Calculated properties

- orthorhombic Pt₃AgB [#44]: DFT (r2SCAN) formation energy -0.25 eV per atom
- cubic LaScIr₄ [#216]: DFT (r2SCAN) formation energy -0.72 eV per atom
- Na4Al3Ge3O12I [P-43n]: DFT (r2SCAN) formation energy -2.37 eV per atom
- Na2Sc2Bi2O [I4/mmm]: DFT (r2SCAN) formation energy -1.41 eV per atom
- tetragonal TlCuMnTe₂ [#119]: r2SCAN+rVV10 formation energy -0.37 eV per atom
- monoclinic CrMn₂Fe₆ [#12]: DFT (r2SCAN) formation energy 0.08 eV per atom
- orthorhombic RbBa₂NpO₅ [#71]: DFT (r2SCAN) formation energy -2.95 eV per atom
- orthorhombic Mg₅In₂ [#72]: DFT (r2SCAN) formation energy -0.12 eV per atom
- orthorhombic Nd₃MoO₇ [#19]: r2SCAN+U formation energy -3.27 eV per atom
- monoclinic SrP₂O₆ [#14]: DFT (r2SCAN) formation energy -2.73 eV per atom [measured: SrP2O6 (phase not stated): formation enthalpy = -587.5 kcal/mol (derived from vapour pressure data, Knudsen effusion)]
- monoclinic La₆Sb₂TeSe₃ [#12]: r2SCAN+rVV10 formation energy -1.96 eV per atom
- monoclinic Sr₃Sn₂As₄ [#14]: r2SCAN+rVV10 formation energy -0.99 eV per atom
- HgCdS2 [I-42d]: r2SCAN+rVV10 formation energy -0.49 eV per atom
- tetragonal CeMgSi₂ [#141]: DFT (r2SCAN) formation energy -0.58 eV per atom
- Ca3Hg [Pnma]: DFT (r2SCAN) formation energy -0.35 eV per atom [measured: formation enthalpy = -118 kJ/mol (298 K, Knudsen effusion mass spectrometry)]
- rhombohedral CoRh₂TiO₆ [#146]: r2SCAN+U formation energy -1.73 eV per atom